First-principles data

| formula | space group | case | functional | remark | result |
|---|---|---|---|---|---|
| MoReS4 | C2/m | - | GGA-PBE | doubtful: it includes the strain energy of another functional's geometry | ΔEf -0.63 eV/atom |
| Hg3Zn2SeTe4 | Cm | neutral Zn vacancy (next to 3 Se and 1 Te), 30-atom cell, from the pure elements | GGA-PBEsol | - | ΔEf 1.58 eV |